HSE06 on r²SCAN geometries predicts that an O atom (bonded to 2 In and 1 Ga; 3.20 Å from the defect) at an O vacancy holding one H (charge +1; as H on metal; the missing O was bonded to 3 In; nearest metals In at 2.0 Å, In at 2.2 Å, In at 2.3 Å, Ga at 3.2 Å and Zn at 3.6 Å) in amorphous InGaZnO4 of low density (4.75 g/cm³) (remark: such values missed their lab check; a learned potential made the glass) has a ¹⁷O quadrupole coupling C_Q (eQV_zz/h) of 4.80 MHz. LAK on r²SCAN geometries gives an O atom (bonded to 2 Ga and 1 Zn; to 1 Ga and 2 Zn without the defect; 1.90 Å from the defect) at an O vacancy holding two H (charge 0; as two H on metals; the missing O was bonded to 2 Ga and 1 Zn; nearest metals Ga at 1.8 Å, Zn at 1.9 Å, Ga at 2.2 Å, Zn at 3.2 Å and Ga at 3.2 Å) in amorphous ternary oxide containing gallium and zinc in a mole ratio of 1 to 1 (remark: such values missed their lab check; a learned potential made the glass) a ¹⁷O quadrupole coupling C_Q (eQV_zz/h) of 3.09 MHz. LAK on r²SCAN geometries gives an O atom (bonded to 1 In, 1 Ga and 2 Zn; 3.80 Å from the defect) at interstitial H (charge +1; as a hydroxyl; nearest metals Zn at 2.3 Å, Zn at 2.6 Å, Zn at 2.7 Å, In at 2.8 Å and In at 2.8 Å) in amorphous In-Ga-Zn oxide (In:Ga:Zn = 4:2:3) (remark: such values missed their lab check; a learned potential made the glass) a ¹⁷O quadrupole coupling C_Q (eQV_zz/h) of -1.65 MHz. HSE06 on r²SCAN geometries predicts that an O atom (bonded to 1 In and 2 Ga; 2.63 Å from the defect) at an O vacancy holding one H (charge -1; as H on metal; the missing O was bonded to 1 Ga and 2 Zn; nearest metals Zn at 1.6 Å, Zn at 1.9 Å, Ga at 2.0 Å, Zn at 2.9 Å and Ga at 3.3 Å) in amorphous multicomponent oxide with In, Ga and Zn cations in a mole ratio of 1:1:2 (remark: such values missed their lab check; a learned potential made the glass; it may ionize in a larger cell; metals trap two of the electrons, and in HSE06 such forms are almost never as stable as charge +1) has a ¹⁷O quadrupole coupling C_Q (eQV_zz/h) of 5.30 MHz. DFT (r2SCAN) gives an O atom (bonded to 1 In, 1 Ga and 1 Zn; 1.61 Å from the defect) at interstitial H (charge -1; as a hydroxyl; nearest metals Ga at 2.5 Å, In at 2.5 Å, In at 2.6 Å, In at 2.7 Å and Zn at 2.8 Å) in amorphous multicomponent oxide with In, Ga and Zn cations in a mole ratio of 1:1:4 (remark: such values missed their lab check; a learned potential made the glass; it may ionize in a larger cell; metals trap two of the electrons, and in HSE06 such forms are almost never as stable as charge +1; includes a lasting rearrangement of the glass) a ¹⁷O quadrupole coupling C_Q (eQV_zz/h) of 2.61 MHz and a quadrupole asymmetry parameter η of 0.68. LAK on r²SCAN geometries predicts that an O atom (bonded to 4 In; 2.75 Å from the defect) at interstitial H (charge -1; as a hydroxyl; nearest metals Ga at 2.4 Å, In at 2.8 Å, In at 3.0 Å, In at 3.1 Å and In at 3.1 Å) in amorphous In-Ga-Zn oxide (In:Ga:Zn = 10:1:1) (remark: such values missed their lab check; a learned potential made the glass; metals trap two of the electrons, and in HSE06 such forms are almost never as stable as charge +1; includes a lasting rearrangement of the glass; the sign means little, as η is near 1) has a ¹⁷O quadrupole coupling C_Q (eQV_zz/h) of -1.82 MHz. HSE06 on r²SCAN geometries gives an O atom (bonded to 2 In and 2 Ga at 1.91 to 2.29 Å) in amorphous In-Ga oxide (In:Ga = 1:1) (defect-free, quenched sample 1) (remark: such values missed their lab check; a learned potential made the glass) a ¹⁷O quadrupole coupling C_Q (eQV_zz/h) of -2.74 MHz. HSE06 on r²SCAN geometries gives an O atom (bonded to 1 In and 2 Ga at 1.86 to 2.24 Å) in amorphous multicomponent oxide with In, Ga and Zn cations in a mole ratio of 2:2:1 (melt-quench model no. 2, without defects) (remark: such values missed their lab check; a learned potential made the glass) a ¹⁷O quadrupole coupling C_Q (eQV_zz/h) of -3.31 MHz. LAK on r²SCAN geometries predicts that an O atom (bonded to 3 Ga; 3.66 Å from the defect) at interstitial H (charge -1; as H on metal; nearest metals Ga at 1.5 Å, Ga at 2.7 Å, Ga at 2.9 Å, Ga at 3.1 Å and Ga at 3.4 Å) in Ga2O3 (amorphous) (remark: such values missed their lab check; a learned potential made the glass; usually not the lowest form at this charge) has a ¹⁷O quadrupole coupling C_Q (eQV_zz/h) of 4.54 MHz. DFT (r2SCAN) predicts that an O atom (bonded to 1 In, 1 Ga and 1 Zn at 1.84 to 2.11 Å) in amorphous multicomponent oxide with In, Ga and Zn cations in a mole ratio of 3:2:1 (melt-quench model no. 1, without defects) (remark: such values missed their lab check; a learned potential made the glass) has a ¹⁷O quadrupole coupling C_Q (eQV_zz/h) of 4.28 MHz and a quadrupole asymmetry parameter η of 0.56. LAK on r²SCAN geometries gives an O atom (bonded to 1 In, 1 Ga and 1 Zn; 3.79 Å from the defect) at interstitial H (charge -1; as a hydroxyl; nearest metals Ga at 2.4 Å, Zn at 2.6 Å, In at 3.0 Å, Ga at 3.1 Å and Zn at 3.3 Å) in amorphous multicomponent oxide with In, Ga and Zn cations in a mole ratio of 1:3:2 (remark: such values missed their lab check; a learned potential made the glass; metals trap two of the electrons, and in HSE06 such forms are almost never as stable as charge +1; includes a lasting rearrangement of the glass) a ¹⁷O quadrupole coupling C_Q (eQV_zz/h) of 5.42 MHz. LAK on r²SCAN geometries gives an O atom (bonded to 1 In and 3 Zn at 1.88 to 2.34 Å) in amorphous In-Zn oxide (In:Zn = 1:1) (defect-free, quenched sample 2) (remark: such values missed their lab check; a learned potential made the glass) a ¹⁷O quadrupole coupling C_Q (eQV_zz/h) of -1.64 MHz.